[r2SCAN] C2Ti3 in C2/m: magnetic moment = 0.00 μB per atom
[r2SCAN+U] Co17Cu7O32 in P-4m2: formation energy = -1.13 eV per atom
[r2SCAN+U+rVV10] F2Ni14O13 in R-3m: density = 6.59 g/cm³, energy above competing phases = 14 meV/atom
[r2SCAN] InIrSr in P4/nmm: bulk modulus = 47 GPa
[r2SCAN] Mg4Si in P4/nmm: volume = 21.9 Å³ per atom
[r2SCAN] AlO5RhZr in Pbam: calculated least direct gap = 1.69 eV
[r2SCAN] CoCs2O3 in Cmcm: density = 4.62 g/cm³, energy above competing phases = 19 meV/atom, cohesive energy = 3.89 eV/atom
[r2SCAN+U] CuLi3Mn8O16 in Pmm2: volume = 10.2 Å³ per atom
[r2SCAN+U+rVV10] F7LaV in P-1: calculated least direct gap = 1.42 eV
[PBEsol] Fe3RuSc2 in P6_3/mmc: formation energy = -0.31 eV per atom
[r2SCAN] Pd3Si in Pnma: volume = 14.5 Å³ per atom
[BEEF-vdW] AlCuTe4Zn2 in I-42m: calculated least direct gap = 0.94 eV
[r2SCAN] RuAl2Sn4 in Cmcm: volume = 21.7 Å³ per atom
[r2SCAN] Bi3Ir4O14Zr in R-3m: shear modulus = 97 GPa
[AFQMC on cohesion (against r2SCAN+rVV10)] tungstenite (S2W) in P6_3/mmc: correction by AFQMC to the cohesive energy = 0.13 eV per atom
[r2SCAN+rVV10] AlCrFO4 in P4_12_12: volume = 13.5 Å³ per atom
[r2SCAN+rVV10] Bi2Hf2Si3 in P2_1/m: calculated band gap = 0.00 eV
[optB88-vdW] CrTe4V in Pnma: density = 6.65 g/cm³, states at Fermi level = 0.81 per eV per atom
[r2SCAN] BaCdOS in I-4m2, (1 0 5)-oriented surface: surface energy = 0.60 J/m²
[r2SCAN+rVV10] C2LaSc in C2/m: formation energy = -0.31 eV per atom
[PBEsol+DMFT at 600 K with a fixed double counting] ordered FeGe0.2Si0.8 in R-3m, double counting: fixed, bands: pbesol, kelvin: 600: magnetic ions' share of the states at the poorer edge of the gap by DMFT, taken as 0 if there is no gap or a wide band sets it = 0.00 %
[HSE06] I2Na5P in R-3m: calculated least direct gap = 0.85 eV
[HSE06] NbNi2O5 in P-1: formation energy = -1.89 eV per atom
[r2SCAN+rVV10] Zn7Al2Sn2GeTe8 in P-4m2, (001) surface (remark: may be polar): surface energy = 1.18 J/m²